H/Si(111), reaction GeH3SiH3(g) + H* → GeH3* + SiH4(g) (exchange with a surface group; the molecule's Ge atom gives one of its own H atoms to the leaving group, and takes the surface's) at a surface Si atom, 1.15 nm² surface cell by r²SCAN+rVV10 => product bond length r(Ge–Si) for the newly formed bond 2.38 angstrom, product bond length r(Ge–H) for the newly formed bond 1.53 angstrom